Relaxed structures from a DFT study of Si on As's site next to Si on As's site in GaAs (F-43m)

They can include metastable forms and reference structures, such as a clean host or a free molecule. Learned potentials proposed many of the starting structures, and made any amorphous part.

A periodic cell (As126Ga128Si2), relaxed in r2SCAN:
256
Lattice="-11.3357 11.3357 11.3357 11.3357 -11.3357 11.3357 11.3357 11.3357 -11.3357" pbc="T T T"
Ga 11.337 8.506 -8.501
Ga 8.506 11.339 -8.5
As 7.098 7.093 -7.082
As 12.751 7.086 -7.085
As 9.924 9.924 -7.084
As 7.086 12.753 -7.084
Ga 5.684 5.67 -5.665
Ga 11.335 5.67 -5.666
Ga 16.992 5.673 -5.662
Ga 8.509 8.506 -5.666
Ga 14.165 8.503 -5.666
Ga 5.668 11.334 -5.669
As 4.257 7.085 -4.251
As 7.085 9.918 -4.251
As 7.08 15.584 -4.252
As 7.098 4.254 -4.243
As 12.751 4.25 -4.249
As 18.407 4.257 -4.244
As 9.922 7.088 -4.248
As 15.58 7.088 -4.247
Ga 5.672 2.835 -2.837
Ga 11.337 2.834 -2.829
Ga 16.995 2.835 -2.828
Ga 8.509 5.669 -2.829
Ga 14.165 5.669 -2.832
Ga 5.667 8.5 -2.835
Ga 11.336 8.505 -2.83
Ga 8.5 11.333 -2.834
Ga 5.659 14.168 -2.839
As 7.09 1.417 -1.413
As 12.752 1.415 -1.412
As 18.415 1.419 -1.415
As 4.254 4.252 -1.419
As 9.924 4.251 -1.411
As 15.582 4.253 -1.413
As 1.417 7.085 -1.416
As 7.085 7.084 -1.417
As 12.753 7.085 -1.417
As 4.245 9.915 -1.42
As 9.918 9.921 -1.414
As 7.071 12.746 -1.423
As 4.246 15.588 -1.42
Ga 0.004 0.007 -0.005
Ga 5.665 0.004 -0.004
Ga 11.34 -0.005 0.008
Ga 17 -0.004 0.005
Ga 2.835 2.835 -0.006
Ga 8.506 2.835 0.003
Ga 14.169 2.834 0.004
Ga 0.002 5.666 -0.004
Ga 5.668 5.666 -0.002
Ga 11.338 5.672 0.003
Ga 2.83 8.5 -0.001
Ga 8.5 8.502 -0.002
Ga -0.001 11.334 -0.001
Ga 5.656 11.331 -0.005
Ga 2.828 14.17 -0.002
Ga 8.484 14.16 -0.008
Ga 5.659 17.003 0.001
As 1.417 -1.413 1.415
As 7.08 -1.415 1.42
As 18.426 -1.413 1.417
As -1.415 1.419 1.415
As 4.25 1.419 1.417
As 9.921 1.415 1.42
As 15.586 1.416 1.419
As 1.418 4.249 1.415
As 7.086 4.251 1.418
As 12.754 4.253 1.42
As -1.412 7.08 1.417
As 4.246 7.081 1.415
As 9.919 7.088 1.418
As 1.415 9.917 1.418
As 7.071 9.912 1.411
As -1.415 12.752 1.416
As 4.245 12.752 1.417
As 9.91 12.754 1.419
As 1.415 15.59 1.414
As 7.081 15.585 1.419
As -1.414 18.425 1.415
Ga 5.659 -2.828 2.836
Ga 17.008 -2.837 2.836
Ga 2.833 0.003 2.835
Ga 8.503 -0.001 2.837
Ga 14.171 -0.007 2.835
Ga 0.003 2.834 2.834
Ga 5.669 2.834 2.834
Ga 11.339 2.834 2.834
Ga 17.005 2.834 2.834
Ga -2.83 5.665 2.834
Ga 2.833 5.664 2.834
Ga 8.503 5.669 2.832
Ga 14.171 5.675 2.833
Ga 0.001 8.498 2.834
Ga 5.659 8.496 2.833
Ga 11.339 8.518 2.822
Ga -2.835 11.335 2.836
Ga 2.828 11.334 2.835
Ga 8.483 11.327 2.825
Ga -0.005 14.17 2.834
Ga 5.658 14.17 2.835
Ga -2.835 17.004 2.833
Ga 2.828 17.006 2.834
As 12.754 1.414 4.249
As 9.921 4.253 4.249
As 15.586 4.252 4.25
As 7.08 7.083 4.249
As 12.753 7.095 4.246
As 9.915 9.926 4.244
As 7.081 12.754 4.25
As 12.77 -4.256 4.256
As 7.071 -4.245 4.258
As 4.246 -1.413 4.254
As 9.919 -1.421 4.251
As 15.589 -1.42 4.253
As 1.418 1.419 4.254
As 7.086 1.417 4.251
As -1.415 4.249 4.253
As 4.25 4.249 4.252
As -4.246 7.081 4.251
As 1.417 7.08 4.254
As -1.414 9.915 4.254
As 4.246 9.916 4.253
As 1.415 12.749 4.255
As -4.248 12.754 4.25
As -1.415 15.588 4.252
As 4.245 15.588 4.252
Ga 8.5 -2.834 5.671
Ga 14.168 -2.837 5.671
Ga 0.002 0.002 5.672
Ga 5.668 0.001 5.67
Ga 11.338 -0.004 5.666
Ga -2.833 2.831 5.67
Ga 2.835 2.833 5.675
Ga 8.506 2.833 5.665
Ga 14.169 2.834 5.665
Ga 0.004 5.66 5.674
Ga 5.665 5.663 5.672
Ga 11.339 5.673 5.661
Ga -2.834 8.5 5.67
Ga 2.83 8.495 5.674
Ga 8.494 8.503 5.662
Ga -0.003 11.328 5.676
Ga 5.659 11.336 5.668
Ga -2.835 14.168 5.669
Ga 2.828 14.169 5.67
Ga 8.484 14.179 5.677
As 12.77 -7.08 7.08
As 9.919 -4.253 7.083
As 1.417 -1.418 7.085
As 7.085 -1.416 7.086
As 12.753 -1.417 7.086
As -1.417 1.417 7.089
As 4.254 1.416 7.088
As 9.924 1.417 7.08
As 15.582 1.414 7.082
As 1.418 4.246 7.095
As 7.09 4.251 7.082
As 12.752 4.253 7.081
As -1.415 7.076 7.093
As 4.247 7.078 7.093
As 9.921 7.092 7.077
As -4.249 9.919 7.085
As 1.417 9.904 7.1
As 7.083 9.922 7.082
As -1.414 12.75 7.089
As 4.246 12.751 7.088
Ga 8.5 -5.665 8.502
Ga 14.168 -5.665 8.499
Ga 5.667 -2.832 8.504
Ga 11.336 -2.837 8.499
Ga 2.833 -0.003 8.505
Ga 8.509 -0.002 8.498
Ga 14.165 -0.001 8.501
Ga 0.003 2.821 8.518
Ga 5.673 2.832 8.506
Ga 11.337 2.834 8.498
Ga -2.842 5.662 8.504
Ga 2.833 5.653 8.526
Ga 8.501 5.67 8.5
Ga 14.166 5.674 8.495
Ga -5.673 8.506 8.498
Ga -0.002 8.479 8.525
Ga 5.663 8.498 8.506
Ga 11.333 8.525 8.479
Ga -2.834 11.334 8.504
Ga 2.83 11.33 8.509
Ga 8.494 11.342 8.501
As 9.919 -7.085 9.915
As 7.085 -4.251 9.92
As 4.257 -1.417 9.919
As 9.922 -1.42 9.916
As 1.435 1.412 9.925
As 7.099 1.414 9.911
As 12.751 1.418 9.918
As -1.421 4.244 9.927
As 4.256 4.23 9.927
As 9.922 4.253 9.915
As -4.253 7.082 9.922
As 7.086 7.084 9.92
As 12.752 7.099 9.905
As -7.088 9.925 9.911
As -1.415 9.911 9.928
As 4.247 9.911 9.926
As 9.921 9.927 9.912
As 1.409 7.045 9.959
Ga 8.503 -8.499 11.335
Ga 5.668 -5.666 11.338
Ga 2.832 -2.831 11.334
Ga 8.509 -2.838 11.334
Ga 0.002 0.004 11.34
Ga 5.684 -0.002 11.334
Ga 8.501 2.835 11.336
Ga 5.657 5.662 11.342
Ga 11.332 5.676 11.328
Ga -8.505 8.509 11.33
Ga -2.842 8.5 11.343
Ga 8.501 8.504 11.334
Ga 2.8 2.852 11.391
Ga -0.007 5.59 11.413
Ga 2.833 8.478 11.351
As 1.435 -1.411 12.748
As 4.275 1.399 12.735
As 7.086 -7.085 12.753
As 4.254 -4.248 12.752
As 7.098 -1.425 12.75
Si 1.449 4.216 12.788
As 7.088 4.25 12.754
As -7.09 7.088 12.751
As -1.421 7.077 12.76
As 4.256 7.077 12.774
As 1.418 9.909 12.758
Ga 5.672 -2.83 14.168
Ga 2.799 0.055 14.187
Ga -0.017 2.834 14.17
Ga 5.651 2.834 14.17
Ga 2.8 5.613 14.152
Ga -2.852 5.676 14.18
Ga 0.003 8.486 14.183
As 4.256 -1.408 15.566
Si 1.448 1.452 15.552
As -1.426 4.249 15.586
As 4.275 4.269 15.605
Ga -0.007 0.078 16.926
Ga 2.8 2.817 16.949
Ga 5.665 -5.664 17
Ga 2.833 -2.81 16.989
Ga 5.657 0.005 16.998
Ga 0.002 5.664 17
As 4.247 -4.243 18.414
As 1.409 -1.377 18.381
As -1.421 1.424 18.413
As 4.256 1.438 18.412
Ga 2.833 0.015 19.814
Ga 0.003 2.846 19.822
As 1.417 1.422 21.245

A periodic cell (As126Ga128Si2, charge -1, net moment 1 μB), relaxed in r2SCAN:
256
Lattice="-11.3357 11.3357 11.3357 11.3357 -11.3357 11.3357 11.3357 11.3357 -11.3357" pbc="T T T"
As 9.915 12.754 -9.916
Ga 11.336 8.504 -8.506
Ga 8.5 11.333 -8.5
As 7.085 7.077 -7.066
As 12.753 7.087 -7.086
As 9.923 9.922 -7.085
As 7.083 12.751 -7.083
Ga 8.503 8.497 -5.672
Ga 5.667 11.328 -5.668
As 12.751 4.251 -4.251
As 7.086 9.915 -4.25
As 4.252 12.75 -4.252
As 7.097 4.266 -4.235
As 4.267 7.077 -4.249
As 9.926 7.09 -4.25
Ga 17.003 2.834 -2.833
Ga 8.51 5.664 -2.837
Ga 14.167 5.668 -2.834
Ga 5.662 8.496 -2.834
Ga 11.339 8.504 -2.835
Ga 2.834 11.332 -2.835
Ga 8.5 11.332 -2.836
Ga 5.667 14.17 -2.836
Ga 2.838 17.011 -2.839
As 7.085 1.435 -1.425
As 12.753 1.415 -1.415
As 18.419 1.416 -1.415
As 15.585 4.249 -1.417
As 4.267 4.252 -1.425
As 9.926 4.252 -1.411
As 1.418 7.082 -1.42
As 7.088 7.083 -1.418
As 12.754 7.086 -1.415
As 4.251 9.919 -1.415
As 9.919 9.918 -1.418
As 1.421 12.753 -1.421
As 7.082 12.751 -1.42
As 4.251 15.589 -1.42
Ga 11.336 -0.004 0.003
Ga 17.004 -0.004 0.004
Ga 2.837 2.843 -0.019
Ga 8.503 2.829 -0.004
Ga 14.17 2.832 0.002
Ga 0 5.671 0
Ga 5.662 5.667 -0.006
Ga 11.339 5.666 0.002
Ga 17 5.668 0.001
Ga 2.832 8.499 -0.002
Ga 8.499 8.498 -0.003
Ga 0.004 11.337 -0.002
Ga 5.664 11.335 0
Ga 11.335 11.333 0.001
Ga 2.834 14.172 -0.002
Ga 8.498 14.167 -0.003
Ga 0 17.008 -0.002
As 1.419 -1.412 1.411
As 7.082 -1.413 1.411
As 12.754 -1.423 1.422
As 18.418 -1.423 1.422
As 4.251 1.42 1.406
As 9.923 1.417 1.42
As 15.587 1.414 1.42
As 1.418 4.25 1.413
As 7.086 4.251 1.413
As 12.756 4.25 1.421
As -1.417 7.086 1.418
As 4.251 7.086 1.418
As 9.919 7.084 1.416
As 1.419 9.917 1.416
As 7.081 9.917 1.415
As 9.911 12.749 1.413
As -1.409 12.751 1.412
As 4.25 12.754 1.417
As 1.418 15.588 1.415
As -1.417 18.42 1.418
Ga 5.669 -2.83 2.83
Ga 11.334 -2.838 2.843
Ga 2.838 0.006 2.826
Ga 8.5 0.001 2.832
Ga 14.174 -0.008 2.84
Ga 0.001 2.837 2.831
Ga 5.667 2.833 2.826
Ga 11.339 2.832 2.837
Ga 17.002 2.834 2.837
Ga -2.835 5.671 2.837
Ga 2.834 5.666 2.83
Ga 8.5 5.665 2.831
Ga 14.17 5.672 2.836
Ga 0.003 8.5 2.836
Ga 5.664 8.501 2.833
Ga 11.335 8.502 2.831
Ga -2.826 11.339 2.838
Ga 2.832 11.336 2.834
Ga 8.497 11.332 2.83
Ga -0.005 14.173 2.835
Ga 5.667 14.17 2.834
Ga 2.833 17.008 2.83
As 4.251 -1.414 4.248
As 1.42 1.419 4.248
As 7.083 1.419 4.25
As 4.252 4.249 4.249
As 7.082 7.082 4.249
As 9.911 9.915 4.248
As 4.25 15.588 4.25
As 7.084 -4.25 4.25
As 9.915 -1.415 4.252
As 15.587 -1.428 4.254
As 12.755 1.414 4.253
As -1.416 4.251 4.251
As 9.919 4.251 4.251
As 15.587 4.253 4.253
As -4.25 7.089 4.251
As 1.421 7.081 4.252
As 12.754 7.089 4.252
As -1.409 9.913 4.25
As 4.25 9.919 4.253
As 1.416 12.753 4.251
As 7.084 12.753 4.251
As -1.421 15.585 4.252
Ga 5.667 -5.667 5.668
Ga 11.335 -5.664 5.678
Ga 14.173 -2.854 5.677
Ga 2.834 -2.832 5.666
Ga 8.498 -2.831 5.671
Ga 0.003 0.002 5.666
Ga 5.667 0.003 5.668
Ga 11.337 -0.003 5.671
Ga -2.834 2.834 5.668
Ga 2.836 2.834 5.668
Ga 8.502 2.834 5.668
Ga 14.172 2.834 5.668
Ga -5.668 5.676 5.669
Ga 0.003 5.665 5.67
Ga 5.667 5.665 5.668
Ga 11.337 5.671 5.665
Ga -2.832 8.506 5.673
Ga 2.834 8.5 5.67
Ga 8.498 8.498 5.666
Ga -0.005 11.337 5.671
Ga 5.667 11.335 5.668
Ga 11.335 11.331 5.658
Ga -2.857 14.17 5.668
Ga 2.83 14.17 5.668
Ga -0.005 17.003 5.665
As 7.084 -7.085 7.085
As 4.25 -4.251 7.084
As 9.911 -4.247 7.088
As 1.421 -1.413 7.085
As 7.082 -1.414 7.087
As 12.754 -1.421 7.084
As -1.416 1.417 7.085
As 4.252 1.419 7.087
As 9.919 1.417 7.085
As 1.42 4.249 7.088
As 7.083 4.249 7.087
As -4.252 4.252 7.083
As 12.755 4.254 7.083
As -1.413 7.082 7.085
As 4.251 7.082 7.088
As 9.915 7.083 7.084
As -4.25 9.927 7.067
As 1.418 9.917 7.087
As 7.084 9.917 7.086
As -1.421 12.754 7.084
As 4.25 12.751 7.087
Ga -5.705 14.14 8.443
Ga 11.335 -8.492 8.506
Ga 8.497 -5.664 8.506
Ga 14.172 -5.676 8.494
Ga 5.664 -2.833 8.503
Ga 11.335 -2.835 8.505
Ga 2.834 0.002 8.506
Ga 8.5 0.003 8.505
Ga 0.001 2.831 8.505
Ga 5.667 2.834 8.51
Ga 11.339 2.836 8.499
Ga -2.836 5.67 8.501
Ga 2.838 5.662 8.51
Ga 8.5 5.666 8.504
Ga -5.666 8.523 8.494
Ga 0 8.499 8.506
Ga 5.669 8.498 8.506
Ga 11.334 8.505 8.493
Ga -2.847 11.338 8.5
Ga 2.833 11.331 8.506
Ga 8.503 11.338 8.499
Ga -0.005 14.166 8.501
As 9.911 -7.082 9.923
As 7.081 -4.249 9.921
As 4.251 -1.418 9.919
As 9.919 -1.416 9.92
As 1.418 1.418 9.923
As 7.086 1.417 9.923
As -1.421 4.25 9.917
As 4.251 4.248 9.93
As 9.923 4.251 9.916
As -4.253 7.091 9.915
As 1.419 7.08 9.925
As 7.082 7.08 9.925
As 12.754 7.091 9.914
As -7.096 9.942 9.895
As -1.417 9.919 9.918
As 4.251 9.912 9.926
As 9.919 9.921 9.917
Ga 11.334 -11.327 11.332
Ga 8.498 -8.499 11.339
Ga 2.832 -2.831 11.338
Ga 8.499 -2.83 11.339
Ga 5.662 0.001 11.342
Ga 8.503 2.838 11.34
Ga -5.667 5.672 11.332
Ga -0.001 5.659 11.34
Ga -8.497 8.516 11.321
Ga -2.834 8.502 11.335
Ga 8.501 8.501 11.337
Ga -5.666 11.343 11.314
Ga 2.837 2.825 11.356
Ga 5.67 5.66 11.358
Ga 2.838 8.487 11.351
As -7.085 7.091 12.746
As 7.082 -7.083 12.756
As 4.251 -4.251 12.751
As 1.418 -1.414 12.756
As 7.088 -1.415 12.754
As 4.267 1.415 12.761
As 7.085 4.233 12.761
As -4.252 4.252 12.752
As 1.416 4.252 12.759
As -1.416 7.083 12.755
As 4.24 7.061 12.777
Ga 5.662 -2.828 14.171
Ga 2.836 0.008 14.178
Ga -0.001 2.824 14.166
Ga 5.631 2.863 14.229
Ga 2.852 5.601 14.236
Ga -2.833 5.665 14.173
Ga 8.489 5.666 14.172
Ga 5.67 8.48 14.178
As 4.267 -1.409 15.585
As 1.415 1.424 15.594
As 7.097 1.402 15.572
As -1.413 4.25 15.588
Si 4.263 4.228 15.609
As 1.416 7.079 15.585
Ga 2.837 -2.814 16.995
Ga 5.631 0.059 17.033
Ga -2.832 2.834 17.004
Ga 2.861 2.834 17.004
Ga 5.631 5.609 16.975
As 4.251 -4.24 18.417
As 1.415 -1.411 18.422
As -1.413 1.418 18.419
Si 4.262 1.439 18.398
As 1.415 4.244 18.414
Ga 2.851 0.066 19.771
As 1.415 1.416 21.248

A periodic cell (As126Ga128Si2, charge -2), relaxed in r2SCAN:
256
Lattice="-11.3357 11.3357 11.3357 11.3357 -11.3357 11.3357 11.3357 11.3357 -11.3357" pbc="T T T"
As 9.915 12.753 -9.916
As 7.079 7.078 -7.069
As 12.75 7.084 -7.085
As 9.921 9.922 -7.085
As 7.081 12.751 -7.083
Ga 8.498 8.496 -5.679
Ga 8.499 14.17 -5.668
As 12.747 4.25 -4.252
As 4.265 7.073 -4.253
As 9.918 7.088 -4.251
As 15.586 7.083 -4.253
As 7.083 9.913 -4.251
As 4.25 12.75 -4.251
As 7.078 4.262 -4.24
Ga 17.007 2.834 -2.835
Ga 8.496 5.657 -2.845
Ga 14.165 5.666 -2.836
Ga 5.656 8.492 -2.838
Ga 11.333 8.5 -2.839
Ga 8.498 11.331 -2.838
Ga 5.666 14.169 -2.835
Ga 2.837 17.013 -2.837
As 7.079 1.432 -1.423
As 12.75 1.416 -1.418
As 18.424 1.418 -1.418
As 4.265 4.248 -1.428
As 15.586 4.249 -1.419
As 9.918 4.25 -1.414
As 1.419 7.082 -1.42
As 7.084 7.082 -1.42
As 12.751 7.084 -1.417
As 4.25 9.919 -1.414
As 9.917 9.917 -1.418
As 1.418 12.754 -1.419
As 7.082 12.751 -1.419
As 4.251 15.589 -1.417
As 1.417 18.424 -1.417
Ga 0.005 0.012 -0.005
Ga 17.008 -0.001 -0.001
Ga 2.834 2.838 -0.024
Ga 8.498 2.822 -0.005
Ga 14.168 2.831 0
Ga -0.001 5.671 -0.001
Ga 5.656 5.663 -0.009
Ga 11.333 5.663 -0.001
Ga 17 5.669 0
Ga 2.829 8.5 -0.001
Ga 8.496 8.496 -0.006
Ga 14.164 8.503 0.002
Ga -0.002 11.341 0.002
Ga 5.664 11.335 0.001
Ga 11.335 11.333 0.002
Ga 2.833 14.173 0
Ga 8.503 14.165 -0.001
As 7.084 -1.416 1.415
As 18.419 -1.419 1.418
As 4.251 1.418 1.405
As 9.921 1.416 1.42
As 15.586 1.414 1.418
As 1.419 4.25 1.412
As 12.754 4.25 1.419
As 7.083 4.25 1.411
As -1.418 7.086 1.419
As 4.25 7.087 1.418
As 9.917 7.083 1.416
As 1.415 9.919 1.418
As 7.084 9.918 1.417
As 4.25 12.755 1.419
As 1.414 15.587 1.418
As -1.419 18.42 1.418
As 4.251 18.415 1.423
Ga 5.672 -2.835 2.833
Ga 11.34 -2.839 2.846
Ga 2.837 0.003 2.824
Ga 8.5 -0.001 2.834
Ga 14.173 -0.01 2.837
Ga 19.836 0 2.833
Ga 0.001 2.837 2.83
Ga 5.664 2.832 2.825
Ga 11.337 2.83 2.836
Ga 17.001 2.834 2.836
Ga -2.838 5.673 2.838
Ga 2.832 5.667 2.83
Ga 8.498 5.664 2.829
Ga 14.167 5.672 2.835
Ga -0.002 8.503 2.839
Ga 5.664 8.502 2.834
Ga 11.335 8.503 2.831
Ga -2.839 11.347 2.845
Ga 2.829 11.338 2.836
Ga 8.506 11.333 2.832
Ga -0.011 14.175 2.837
Ga 5.672 14.169 2.836
Ga 2.834 17.001 2.836
Ga 0 19.84 2.829
As 4.251 -1.416 4.248
As 1.419 1.419 4.248
As 7.081 1.419 4.249
As 4.25 4.25 4.248
As 7.082 7.083 4.25
As 7.088 -4.252 4.252
As 9.915 -1.414 4.252
As 15.586 -1.429 4.252
As 12.755 1.414 4.253
As -1.417 4.252 4.252
As 9.918 4.25 4.251
As 15.586 4.254 4.252
As -4.252 7.091 4.252
As 1.418 7.083 4.252
As 12.754 7.09 4.252
As -1.418 9.916 4.252
As 4.25 9.921 4.253
As 9.918 9.917 4.252
As 1.411 12.754 4.252
As 7.09 12.754 4.252
As -1.43 15.585 4.252
As 4.251 15.584 4.253
Ga 5.672 -5.67 5.668
Ga 11.356 -5.669 5.679
Ga 14.17 -2.858 5.672
Ga 2.833 -2.834 5.665
Ga 8.503 -2.833 5.673
Ga 0.001 0.002 5.664
Ga 5.666 0.002 5.668
Ga 11.336 -0.004 5.672
Ga 17 -0.01 5.666
Ga 2.835 2.834 5.668
Ga 8.499 2.834 5.668
Ga 14.17 2.834 5.668
Ga -5.672 5.677 5.67
Ga 0.001 5.666 5.672
Ga 5.666 5.666 5.668
Ga 11.336 5.672 5.665
Ga -2.838 8.507 5.68
Ga 2.833 8.502 5.671
Ga 8.503 8.501 5.663
Ga -0.011 11.338 5.673
Ga 5.672 11.337 5.668
Ga -5.715 11.402 5.716
Ga -2.869 14.17 5.668
Ga 2.83 14.17 5.668
Ga -0.011 17.001 5.663
As 7.09 -7.086 7.084
As 9.918 -4.249 7.084
As 1.418 -1.415 7.084
As 7.082 -1.415 7.086
As 12.754 -1.422 7.084
As -1.417 1.416 7.085
As 4.25 1.418 7.088
As 9.918 1.417 7.086
As 1.419 4.249 7.088
As 7.081 4.249 7.087
As -4.254 4.253 7.083
As 12.755 4.254 7.083
As -7.085 7.097 7.084
As -1.415 7.082 7.086
As 4.251 7.084 7.088
As 9.915 7.082 7.084
As -4.257 9.925 7.07
As 1.414 9.92 7.086
As 7.088 9.92 7.084
As -1.43 12.754 7.084
As 4.251 12.755 7.083
Ga -5.715 14.122 8.436
Ga 11.356 -8.491 8.501
Ga 8.506 -5.665 8.504
Ga 14.168 -5.681 8.489
Ga 5.664 -2.834 8.503
Ga 11.335 -2.835 8.505
Ga 2.832 0.001 8.506
Ga 8.498 0.004 8.507
Ga 14.167 -0.004 8.501
Ga 0.001 2.83 8.506
Ga 5.664 2.836 8.512
Ga 11.337 2.838 8.5
Ga -2.836 5.668 8.503
Ga 2.837 5.665 8.512
Ga 8.5 5.669 8.502
Ga -5.664 8.521 8.504
Ga 0 8.499 8.507
Ga 5.672 8.503 8.503
Ga 11.34 8.507 8.49
Ga -2.851 11.334 8.504
Ga 2.834 11.338 8.5
Ga 8.513 11.341 8.496
Ga -8.447 11.383 8.455
Ga -0.011 14.165 8.499
As 9.918 -7.086 9.92
As 7.084 -4.25 9.919
As 4.25 -1.419 9.918
As 9.917 -1.416 9.92
As 1.419 1.418 9.924
As 7.083 1.417 9.925
As -1.421 4.25 9.916
As 4.251 4.25 9.931
As 9.921 4.252 9.916
As -4.252 7.087 9.918
As 1.417 7.085 9.922
As 7.084 7.084 9.921
As -7.099 9.918 9.92
As -1.419 9.919 9.918
As 4.251 9.924 9.913
As 9.922 9.92 9.918
Ga 8.503 -8.497 11.337
Ga 8.496 -2.828 11.342
Ga 5.656 0.005 11.346
Ga 8.498 2.846 11.341
Ga -5.664 5.669 11.337
Ga 0.005 5.656 11.341
Ga 11.336 5.673 11.333
Ga -8.491 8.502 11.335
Ga -2.831 8.499 11.339
Ga 2.845 8.501 11.336
Ga 8.505 8.505 11.333
Ga -5.664 11.334 11.317
Ga 0 11.33 11.338
Ga 2.834 2.83 11.36
Ga 5.671 5.67 11.355
As -9.918 9.919 12.749
As 7.082 -7.084 12.755
As 4.25 -4.252 12.75
As 1.419 -1.414 12.756
As 7.084 -1.414 12.756
As -1.417 1.418 12.752
As 4.265 1.42 12.764
As 9.918 1.418 12.75
As 7.079 4.236 12.759
As -4.247 4.25 12.754
As 1.42 4.264 12.758
As -1.413 7.084 12.754
As 4.237 7.086 12.752
As 1.417 9.915 12.753
Ga 5.656 -2.824 14.174
Ga 2.833 0.013 14.183
Ga 0.021 2.823 14.171
Ga 5.621 2.882 14.236
Ga 2.888 5.621 14.217
Ga -2.823 5.662 14.175
Ga 8.484 5.67 14.168
Ga 5.671 8.483 14.168
As 4.265 -1.406 15.589
As 1.426 1.432 15.602
As 7.078 1.406 15.576
Si 4.228 4.243 15.594
As -1.403 4.25 15.587
As 1.42 7.08 15.573
Ga 2.834 -2.81 16.999
Ga 0.021 0.001 16.993
Ga -2.818 2.834 17.004
Ga 2.926 2.834 17.004
Ga 5.621 5.602 16.956
As 1.42 -1.412 18.434
As -1.403 1.418 18.42
Si 4.227 1.425 18.413
As 1.426 4.236 18.405
As 1.42 1.404 21.249
